Calculations on V_{Si}^0 in ordered Ge0.75Si0.25O2 (space group P2/m) (48-site supercell, all Δμ = 0 relative to the elemental phases) with PET-OMat-S+D3(BJ) (machine-learned potential) yield a formation energy of 14.14 eV.
Calculations on V_{S}^0 (site 7 of 7) in ordered SnS1.75Se0.25 (space group Pm) (24-site supercell, all Δμ = 0 relative to the elemental phases) with r²SCAN+rVV10 (remark: doubtful: it includes the strain energy of another functional's geometry) yield a formation energy of 1.92 eV.
With LAK, we obtain for V_{O}^0 (next to 1 Ir and 1 Mo) in IrMoO5 (space group Amm2) (biaxial ε_∥ = +1.2%, (001) plane in the ordered lattice's basis, cell size 28 atoms, μ_i at pure-element values) (remark: doubtful: it includes the strain energy of another functional's geometry) a formation energy of 3.13 eV.
With LDA, we obtain for V_{S}^0 in MoSSe (space group P-6m2) (24-site supercell, all Δμ = 0 relative to the elemental phases) (remark: doubtful: it includes the strain energy of another functional's geometry) a formation energy of 3.73 eV.
With PBEsol, we obtain for a neutral O vacancy in Bi2O2Se (space group I4/mmm) (25-atom cell, from the pure elements) (remark: doubtful: it includes the strain energy of another functional's geometry) a formation energy of 3.30 eV.
With MACE-MPA-0 (machine-learned potential), we obtain for V_{Ga}^0 (site 3 of 3) in ordered Ga0.5Al0.5N (space group P3m1) (48-site supercell, all Δμ = 0 relative to the elemental phases) a formation energy of 6.33 eV.
Calculations on V_{Ti}^0 (site 1 of 2) in ordered TiSi0.75Ge0.25 (space group P2/m) (32-site supercell, all Δμ = 0 relative to the elemental phases) with PBE (remark: doubtful: it includes the strain energy of another functional's geometry) yield a formation energy of 1.50 eV.
With SevenNet-l3i5 (machine-learned potential), we obtain for In_{i}^0 in ordered In0.5Al0.5Sb (space group R3m) (28-site supercell, all Δμ = 0 relative to the elemental phases) a formation energy of 1.60 eV.